- sulvanite-type copper tantalum selenide, $\mathrm{V_{Se}}^{0}$, pure-element reservoirs, 32-atom supercell: r²SCAN formation energy E$_f$ 4.08 eV
- VMoC (I-4m2), (100) surface, 6.2 Å film: PBEsol electron work function 4.42 eV
- Mn3 Sn1(0001) (No. 194), slab thickness = 6.4 Å: CHGNet 0.3.0 (machine-learned potential) surface energy per unit area 1.13 J m-2
- Nb2HfO6 (P42/mnm), neutral Hf vacancy, 36-atom cell: PBEsol theoretical largest energy gap near the Fermi level 2.051 eV, theoretical gap between the highest occupied and lowest unoccupied levels 0.000 eV
- B2 ScAl (Pm-3m), Au substituting for Al, 1 in 16: r2SCAN+SOC average DOS within approximately ±0.4 eV of the Fermi level 0.513 states/eV per atom
- Cd1 Ga4 O8 Zn1 (No. 216): LDA theoretical largest energy gap near the Fermi level 1.929 eV, theoretical gap between the highest occupied and lowest unoccupied levels 1.929 eV
- CoF2 (P42/mnm), Al substituting for Co, under -1.6% of biaxial strain in the (001) plane, 1 in 8: r²SCAN (remark: doubtful: it includes the strain energy of another functional's geometry) ΔE$_{sub}$ -3.99 eV
- IrCuAl2 (Cmme), (110) surface, 4.3 Å film: PBE electron work function 4.68 eV
- Cu3Au-type TiZn$_3$: optB86b-vdW average DOS within approximately ±0.2 eV of the Fermi level 0.773 states/eV per atom, average Fermi velocity 3.619 10⁵ m/s
- defect chalcopyrite cadmium gallium selenide, $\mathrm{V_{Ga}}^{0}$ (site 1 of 2), 35-atom host supercell: r2SCAN+D4 total spin magnetic moment of the cell 1 μB, largest local spin magnetic moment μ$_{spin}$ 0.128 μB
- Hf1 S2 Se2 Ti1 (No. 10), nanosheet, number of layers: 1: optB88-vdW electron work function 5.80 eV
- Mg6 S4 Se1 Te1 (No. 156): PBEsol a 4.124 Å, unit cell dimension c 20.14 Å